Crystal & Case & Functional & Remark & Total spin moment m$_{s}$ of the cell [Bohr magnetons] \\
\hline
L10 NiFe & In$_{Ni}$ center, 1 in 16 & r2SCAN & doubtful & 55 \\